First-principles data

Sb on As's site in CuAu-ordered GaAlAs2 (space group P-4m2) (an ordered alloy) was studied in r2SCAN with HSE06 band edges, where its sole stable charge state equals 0.00 e.